At the MACE-MPA-0 (machine-learned potential) level, Hf2CTe (space group R3m) shows a shear modulus (Hill average) of 84.51 GPa, a Young's modulus (Hill average) of 214.5 GPa, an elastic constant C11 of 261.2 GPa, an elastic constant C12 of 100.3 GPa, an elastic constant C13 of 100.4 GPa and an elastic constant C33 of 270.5 GPa.
At the PBEsol level, TaPd5 (space group C2/m) shows a density of states within about 0.4 eV of the Fermi level of 0.558 states/eV per atom.
At the r2SCAN level, Pt2B (space group P4/mmm) shows a density of 17.14 g/cm³, a mean distance to the nearest neighbour of 2.328 Å, a lattice constant a of 3.799 Å, a lattice constant c of 2.692 Å and a mean distance from Pt to its 15 nearest neighbours of 2.963 Å.
According to PET-OMAD-S+D3(BJ) (machine-learned potential), Al2SeSBrCl (space group Pm) (1 + 1 superlattice) has a shear modulus (Hill average) of 14.41 GPa, a Young's modulus (Hill average) of 36.98 GPa and a Poisson's ratio (Hill average) of 0.283.